First-principles data

## clean Mo(110) surface, reaction Ru(tmm)(CO)3 → C7H5O3Ru* + H* (by C-H scission; Ru(tmm)(CO)3 = tricarbonyl(trimethylenemethane)ruthenium) at a full inhibitor layer of acetylacetone (enol) (bound by Hacac → C5H7O2* + ½ H2; 3.3 per nm²), less one molecule per cell,, simulation cell cross-section 1.54 nm²
rev-vdW-DF2//r2SCAN+rVV10 results
remark: not checked against measurements
energy of the transition state with respect to the separated reactants: 0.42 eV
transition-state energy relative to the adsorbed state: 0.81 eV
ΔE‡ shift of the TS level by the inhibitor (inhibited − uninhibited, best site on each): 5.02 eV
final-state energy with products adsorbed, relative to reactants at infinite separation: -0.69 eV

## amorphous InGaZnO<sub>4</sub> surface bearing 6.9 OH groups per nm², reaction O-[C3H9Si]* + HfCl4 → O-HfCl3* + [C3H9Si]Cl at a full inhibitor layer of (dimethylamino)trimethylsilane (bound by SiMe3(NMe2) + H* → SiC3H9* + C2H7N; 3.4 per nm²), simulation cell cross-section 1.16 nm²
HSE06-D3(BJ)//r2SCAN+rVV10 results
remark: not checked against measurements; one patch of a glass that a learned potential made; the slab has a lower form
energy of the transition state with respect to the separated reactants: 1.45 eV
transition-state energy relative to the adsorbed state: 1.93 eV
final-state energy with products adsorbed, relative to reactants at infinite separation: 1.38 eV
reaction energy between isolated reactants and isolated products: -0.16 eV

## amorphous HfO2 with 6.7 OH per nm², reaction O-H* + HfCp2Me2 → O-Hf(C5H5)2Me* + CH4 (HfCp2Me2 = bis(cyclopentadienyl)dimethylhafnium) at a full inhibitor layer of bis(dimethylamino)dimethylsilane (bound by SiMe2(NMe2)2 + H* → SiC4H12N* + C2H7N; 1.7 per nm²), 1.19 nm² cell
rev-vdW-DF2//r2SCAN+rVV10 results
remark: not checked against measurements; one patch of a glass that a learned potential made
energy of the transition state with respect to the separated reactants: 1.63 eV
transition-state energy relative to the adsorbed state: 2.15 eV
ΔE‡ shift of the TS level by the inhibitor (inhibited − uninhibited, best site on each): 1.90 eV
final-state energy with products adsorbed, relative to reactants at infinite separation: -0.29 eV
reaction energy between isolated reactants and isolated products: -0.50 eV

## clean W(110) surface, reaction HfCp(NMe2)3 → Hf(C5H5)(NMe2)2* + NMe2* (HfCp(NMe2)3 = (cyclopentadienyl)tris(dimethylamido)hafnium) at a full inhibitor layer of isopropanol (bound by iPrOH → C3H7O* + ½ H2; 4.0 per nm²), less one molecule per cell,, simulation cell cross-section 1.48 nm²
optB88-vdW//r2SCAN+rVV10 results
remark: not checked against measurements; an unconfirmed saddle; the inhibitors move aside, over an unknown barrier
energy of the transition state with respect to the separated reactants: 1.77 eV
transition-state energy relative to the adsorbed state: 2.70 eV
ΔE‡ shift of the TS level by the inhibitor (inhibited − uninhibited, best site on each): 4.00 eV

## SiOCH model surface of methylated a-SiO<sub>2</sub> (2.8 Si-CH<sub>3</sub>/nm², 1.4 OH/nm²), reaction [C2H3O2]* + Ru(acac)3 → acac* + [C2H3O2]Ru(acac)2 (Ru(acac)3 = tris(acetylacetonato)ruthenium) at a full inhibitor layer of acetic acid (bound by AcOH + OH* → C2H3O2* + H2O; 0.7 per nm²), simulation cell cross-section 1.45 nm²
rev-vdW-DF2//r2SCAN+rVV10 results
remark: not checked against measurements; a higher saddle may lie on the way; an unconfirmed saddle; one patch of a glass that a learned potential made; the slab may have a lower form
energy of the transition state with respect to the separated reactants: 1.49 eV

## wurtzite-type CoO(0001) surface with a bridging OH coverage of 5.7 nm⁻² (model of the native oxide of Co), reaction HfCl4 → HfCl3* + Cl* at a full inhibitor layer of acetylacetone (enol) (bound by Hacac + OH* → C5H7O2* + H2O; 2.8 per nm²), simulation cell cross-section 1.40 nm²
r2SCAN+rVV10 results
remark: not checked against measurements; an unconfirmed saddle
energy of the transition state with respect to the separated reactants: -2.58 eV
ΔE‡ shift of the TS level by the inhibitor (inhibited − uninhibited, best site on each): 0.18 eV

## β-Si3N4(0001) with 6.0 OH and 6.0 NH per nm², carrying the product of O-H* + MoO2Br2 → O-MoO2Br* + HBr, reaction MoO2Br* + H2 → MoHOBr(OH)*, 1.50 nm² cell
rev-vdW-DF2//r2SCAN+rVV10 results
remark: not checked against measurements; the reference surface relaxed to a lower form; the slab has a lower form
energy of the transition state with respect to the separated reactants: 1.54 eV
final-state energy with products adsorbed, relative to reactants at infinite separation: 0.38 eV

## a-C:H with 36 at.% H (modeled as C<sub>96</sub>H<sub>54</sub>), reaction C=C + HF → C(F)-CH of one molecule with one C=C bond, at one 1.37 Å bond picked for a low product, with the attacked C bonded to 1 H and 2 C, and the double bond's other C to 3 C at angles of 108° and 127° to the bond
r2SCAN on r2SCAN+rVV10 geometries results
remark: barely checked against measurements; the glass is a bond-switching model; probably about 0.2 eV too low, to judge by coupled cluster on molecules
transition state energy E<sub>TS</sub> (referenced to the free gas and pristine glass): 2.21 eV
activation barrier ΔE‡ referenced to the molecule's most stable precursor state at the bond: 2.48 eV

## clean TiN(100) surface, reaction [C2H3O2]* + WF6 → F* + [C2H3O2]WF5* at a full inhibitor layer of acetic acid (bound by AcOH → C2H3O2* + ½ H2; 5.6 per nm²), less one molecule per cell,, simulation cell cross-section 1.78 nm²
rev-vdW-DF2//r2SCAN+rVV10 results
remark: not checked against measurements; from a constrained structure, not a true saddle
energy of the transition state with respect to the separated reactants: 0.00 eV
transition-state energy relative to the adsorbed state: 1.91 eV

## amorphous Al<sub>2</sub>O<sub>3</sub> surface bearing 7.2 OH groups per nm², reaction O-H* + MoO2Cl2 → O-MoO2Cl* + HCl at a full inhibitor layer of methanethiol (bound by MeSH + OH* → CH3S* + H2O; 4.5 per nm²), simulation cell cross-section 1.11 nm²
rev-vdW-DF2//r2SCAN+rVV10 results
remark: not checked against measurements; one patch of a glass that a learned potential made; the slab has a lower form
energy of the transition state with respect to the separated reactants: 0.44 eV
transition-state energy relative to the adsorbed state: 1.43 eV
final-state energy with products adsorbed, relative to reactants at infinite separation: -0.29 eV
reaction energy between isolated reactants and isolated products: 0.01 eV

## clean Ru(0001) surface, reaction Ru(tmm)(CO)3 → Ru(tmm)(CO)3* (between the inhibitors; Ru(tmm)(CO)3 = tricarbonyl(trimethylenemethane)ruthenium) at a full inhibitor layer of pivalic acid (bound by tBuCOOH → C5H9O2* + ½ H2; 3.8 per nm²), less one molecule per cell,, simulation cell cross-section 1.57 nm²
rev-vdW-DF2//r2SCAN+rVV10 results
remark: not checked against measurements; the inhibitors move aside, over an unknown barrier; the top may be a constrained point on the way into the layer
energy of the transition state with respect to the separated reactants: 0.29 eV
transition-state energy relative to the adsorbed state: 0.72 eV

## clean Cu(111) surface, reaction Ru(tmm)(CO)3 → Ru(tmm)(CO)2* + CO* (Ru(tmm)(CO)3 = tricarbonyl(trimethylenemethane)ruthenium) at a full inhibitor layer of acetylacetone (enol) (bound by Hacac → C5H7O2* + ½ H2; 2.7 per nm²), less one molecule per cell,, simulation cell cross-section 1.48 nm²
optB88-vdW//r2SCAN+rVV10 results
remark: not checked against measurements; an unconfirmed saddle; the inhibitors move aside, over an unknown barrier
energy of the transition state with respect to the separated reactants: -0.05 eV
transition-state energy relative to the adsorbed state: 0.53 eV
ΔE‡ shift of the TS level by the inhibitor (inhibited − uninhibited, best site on each): -0.01 eV

## porous OSG (SiCOH) with CH3/Si = 2/3 (Si<sub>27</sub>C<sub>18</sub>O<sub>45</sub>H<sub>54</sub> cell), reaction Si-O + H2 → Si-H + H-O of one molecule with one Si-O bond, for cleavage of one 1.64 Å bond chosen for its low transition- and final-state energies, with attack on Si bound to 3 O and 1 C, the leaving O bridging 2 Si at 128°
PBE0-D3(BJ) on r2SCAN+rVV10 geometries results
remark: barely checked against measurements; the glass is a bond-switching model; probably about 0.2 eV too low, to judge by coupled cluster on molecules
transition state energy E<sub>TS</sub> (referenced to the free gas and pristine glass): 2.45 eV
activation barrier ΔE‡ referenced to the molecule's most stable precursor state at the bond: 2.40 eV

## disordered RuO2 layer on Ru(0001), with 3.8 OH per nm² (a model of ruthenium's native oxide), reaction O-H* + HfCl4 → O-HfCl3* + HCl, 1.57 nm² cell
rev-vdW-DF2//r2SCAN+rVV10 results
remark: r2SCAN+rVV10 missed its lab check on barriers; a structure isn't fully relaxed; its electronic state is in doubt; one patch of a glass that a learned potential made
energy of the transition state with respect to the separated reactants: -0.66 eV

## amorphous TiO<sub>2</sub> surface bearing 4.1 OH groups per nm², reaction O-H* + Ru(tmm)(CO)3 → O-Ru(CO)3(tmm·H)* (Ru(tmm)(CO)3 = tricarbonyl(trimethylenemethane)ruthenium) at a full inhibitor layer of aniline (bound by aniline + OH* → C6H6N* + H2O; 2.7 per nm²), less one molecule per cell,, simulation cell cross-section 1.46 nm²
HSE06-D3(BJ)//r2SCAN+rVV10 results
remark: not checked against measurements; an unconfirmed saddle; one patch of a glass that a learned potential made
energy of the transition state with respect to the separated reactants: 0.22 eV
transition-state energy relative to the adsorbed state: 1.07 eV
ΔE‡ shift of the TS level by the inhibitor (inhibited − uninhibited, best site on each): 0.00 eV

## hydroxylated (-111) surface of monoclinic ZrO<sub>2</sub>, with 4.5 bridging OH groups per nm², reaction Ru(tmm)(CO)3 → Ru(tmm)(CO)2* + CO (Ru(tmm)(CO)3 = tricarbonyl(trimethylenemethane)ruthenium) at a full inhibitor layer of aniline (bound by aniline + OH* → C6H6N* + H2O; 2.3 per nm²), less one molecule per cell,, simulation cell cross-section 1.33 nm²
optB88-vdW//r2SCAN+rVV10 results
remark: not checked against measurements; an unconfirmed saddle
energy of the transition state with respect to the separated reactants: 0.67 eV
transition-state energy relative to the adsorbed state: 1.78 eV
ΔE‡ shift of the TS level by the inhibitor (inhibited − uninhibited, best site on each): 0.04 eV